DFT results

HSE06 on r2SCAN+rVV10 geometries gives HfS2 (P-3m1) with V replacing 11.1% of the Hf atoms, i.e. 1.7×10²¹ V atoms per cm³ (layered crystal in bulk form, neutral dopant superlattice, r2SCAN+rVV10 cell parameters of the undoped host, SOC excluded) (remark: not checked against measurements) a computed E − E_VBM of the second-lowest majority-spin impurity band in the gap, band average of 1.28 eV, a computed bottom of the second-lowest in-gap impurity band in the majority-spin channel, referenced to the valence band maximum of 1.17 eV, a computed second-lowest majority-spin in-gap impurity band, top above E_VBM of 1.34 eV, an occupancy of the second-lowest majority-spin band of impurity states in the forbidden gap of 0.0 %, a V-projected weight of the second-lowest majority-spin impurity band within the bandgap of 77 % and a site-projected weight on the neighbors of V (second in-gap impurity band from the bottom, majority spin) of 9 %.